Simulation summary

rhombohedral Pr₄Ir₇Ni₃C₄ (space group R3̄m) by DFT-PBE => average volume per atom 14.9 Å³ per atom